compound & case & theory & remark & result \\
\hline
CH$_{3}$C(CH$_{2}$)CHC(CH$_{3}$)CH$_{2}$O* → CH$_{3}$C(CH)CHC(CH$_{3}$)CH$_{2}$O* + H* on Ru(0001) & - & RPBE//rev-vdW-DF2 & not checked against measurements & energy change of the surface reaction, each species adsorbed on its own -0.54 eV \\
methylated amorphous SiO2 (a model of SiOCH), with 2.8 Si-CH3 and 1.4 OH per nm² & reaction O-H* + HBpin → O-B(pin)* + H2 (HBpin = pinacolborane), 1.45 nm² cell & optB88-vdW//r²SCAN+rVV10 & not checked against measurements; one patch of a glass that a learned potential made; the slab may have a lower form & E(adsorbed products) − E(separated reactants) -1.47 eV; reaction energy including product desorption, relative to the separated reactants -1.34 eV; desorption energy of the gaseous by-product 0.13 eV \\